r2SCAN on r2SCAN+rVV10 geometries run on O(2×2)/Ru(0001) surface with hcp-site O at 1/4 ML coverage, surface Ru atom (bonded to 9 Ru, and to F of the adsorbate; 1.2 Å below the adsorbate-free surface's top heavy atom) beside intact adsorbed TaF5, surface concentration Γ = 0.99 nm⁻² finished: Bader charge of Ru (ground state) = 0.17 e, Bader charge of Ru (with the core hole, counting its charge) = -0.13 e
G₀W₀@r2SCAN + r2SCAN relaxation energies run on diamond cubic Si [Fd-3m], Ba on Si's site (remark: not converged with the cell's size; not checked against measurements) finished: transition level above valence band (+1/0) = 0.59 eV, transition level above valence band (0/-1) = 0.94 eV [lab value: Si (Fd-3m): defect level below the conduction band 0.32 eV (for Ba, donor), defect level above the valence band 0.5 eV (for Ba, acceptor)]
r²SCAN run on NiAl [Pm-3m], (112)[-1-11] shear loading, all other σij = 0 finished: stiffness of the softest long-wavelength acoustic wave (at 35% shear strain) = 15.9 GPa
r2SCAN+rVV10 run on hydroxyl-covered (0001) face of alpha-Al2O3 with 15.3 bridged OH groups/nm², band of the symmetric Si-Cl stretch of Cl bonded to Si (mixed with the motion of the slab's own bonds; skeletal bend at Si bonded to three Cl and O; one mode per cell) at the reacting site after the step O-H* + SiCl4 → O-SiCl3* + HCl, cell area 1.4 nm² (remark: the product may have lower forms) finished: mean length of the stretching bonds = 2.061 Å, Cartesian force constant between the bond's two atoms (along the bond) = 12.8 eV/Å²
HSE06 on r2SCAN geometries run on amorphous phase of In-Ga-Zn-O with 10:1:1 cation stoichiometry, In atom (neighbours O at 2.07, 2.22, 2.26, 2.29 and 2.30 Å; H at 1.81 Å; nearest metal In at 3.14 Å; 1.81 Å from the defect) at an O vacancy holding two H (charge 0; as two H on metals; the missing O was bonded to 4 In; nearest metals In at 2.1 Å, In at 2.2 Å, In at 2.3 Å, In at 2.3 Å and In at 3.4 Å) (remark: such values missed their lab check, which had only other elements; a learned potential made the glass) finished: quadrupole coupling C_Q of ¹¹⁵In = -323 MHz, field-gradient asymmetry η = 0.60
RPBE-D3//r2SCAN+rVV10 run on CH4 on the clean bixbyite In2O3(111) surface, associative (non-dissociative) adsorption at 0.56 nm⁻² finished: adsorption energy (negative if bound) = -0.25 eV
HSE06-D3(BJ)//r2SCAN+rVV10 run on Cu2O(100) with a bridging OH density of 5.6 nm⁻², as a model of the native oxide on Cu, tricarbonyl(trimethylenemethane)ruthenium adsorbed on a full inhibitor layer of 3-hexyne (bound by hexyne + H* → C6H11*; 2.8 per nm²), 1.43 nm² supercell (remark: not checked against measurements) finished: molecular adsorption energy (negative if bound) = -0.49 eV
LAK + Boltzmann transport with a constant relaxation time run on Li3Pd [Fm-3m], r2SCAN structure (remark: the same calculation in r2SCAN missed its lab check on Hall coefficients for a constant mean free path) finished: ordinary weak-field Hall coefficient at 295 K (negative if electron-like) = 0.512 ×10⁻¹⁰ m³/C
r2SCAN+rVV10 run on chlorinated monoclinic HfO2(-111), with 2.3 terminal Cl and 6.9 bridging Cl per nm², reaction Cl* + BuSH → SBu* + HCl (BuSH = butanethiol), 1.31 nm² cell (remark: this method missed its lab check on barriers; includes the strain of a crowded layer) finished: activation barrier (from the adsorbed state) = 1.72 eV, transition-state energy (relative to the separated reactants) = 1.19 eV
ωB97M-V//ωB97X-D3(BJ) run on the gas-phase ligand exchange Rh(CH2CHCH2)3 + SiH2Cl2 → RhH(CH2CHCH2)2 + SiHCl2CH2CHCH2 finished: Eckart tunneling factor at the highest transition state (100 °C) = 1, Eckart tunneling factor at the highest transition state (200 °C) = 1, Eckart tunneling factor at the highest transition state (300 °C) = 1, Eckart tunneling factor at the highest transition state (400 °C) = 1
r2SCAN + T-matrix and Boltzmann transport run on zincite (ZnO), nickel dopant on a zinc site, 1 × 10^20 defects per cm^3, each with charge +1 and 3 unpaired electrons, no scattering by free carriers, mean over crystal directions (remark: this method missed its lab check on dopants that give free carriers; the defect's scattering is probably a little low; leaves out scattering by the defect's spin or reorientation) finished: reduction of the lattice thermal conductivity at 300 K = 7.9 %, added thermal resistivity at 300 K = 1.8 m K/kW
HSE06 on r2SCAN geometries run on amorphous phase of In-Ga-Zn-O with 2:1:1 cation stoichiometry, In atom (bonded to 5 O and 1 H; to 6 O without the defect; 2.08 Å from the defect) at an O vacancy holding one H (charge +1; as H on metal; the missing O was bonded to 1 In, 1 Ga and 1 Zn; nearest metals Ga at 1.7 Å, Zn at 2.1 Å, In at 2.1 Å, In at 3.6 Å and In at 3.8 Å) (remark: such values missed their lab check, which had only other elements; a learned potential made the glass) finished: quadrupole coupling C_Q of ¹¹⁵In = -268 MHz